Calculated properties

Ti-doped polar orthorhombic Hf0.5Zr0.5O2 (Pca2₁) with Ti on 9.38% of cation sites, stress-free, one quasi-random Zr15Hf14Ti3O64 cell, uniform polarization reversal with the polar and spacer layers swapping roles
functional: LDA
remark: the same calculation in r2SCAN+rVV10 missed its lab check; another path to the same state is lower; real films switch at far lower fields
intrinsic coercive field from the maximum slope of the switching path, forward: 16.8 MV/cm
Ec (intrinsic, max. path slope, backward): 17.1 MV/cm